Calculated properties

Crystal	System	Functional	Remark	Result
bare m-HfO2(-111) surface	surface Hf atom (bonded to 6 O, and to F of the adsorbate; 0.9 Å below the adsorbate-free surface's top heavy atom; one of 3 alike) beside reacted SF4 (split into F3S (on Hf and O) and F (on Hf)), areal coverage of 0.76 per square nanometer	HSE06 ΔSCF on r2SCAN+rVV10 geometries	its lab check passed, but had no case like this; other products may be lower; less sure for a transition metal in a compound	ΔEB(Hf 4f7/2) relative to the substrate line 0.14 eV
amorphous LaAlO3	reaction Al-O + NH3 → Al-NH2 + H-O of one molecule with one Al-O bond, at one 1.78 Å bond picked for a low transition state, with the attacked Al bonded to 4 O, and the leaving O to 2 Al and 2 La at angles of 99°, 109° and 136° to the bond	rev-vdW-DF2 on r2SCAN+rVV10 geometries	barely checked against measurements; a learned potential made the glass; other bonds change too; probably about 0.2 eV too low, to judge by coupled cluster on molecules; the search is unsure in glasses with a metal	reaction barrier measured from the molecule's most stable state beside the bond 0.31 eV